Calculated properties

| Formula | Space group | Method | r2SCAN electron-phonon coupling constant λ including any spin-orbit correction |
|---|---|---|---|
| LiMg6Rh2 | P42/mnm | linear response in r2SCAN | 0.25 |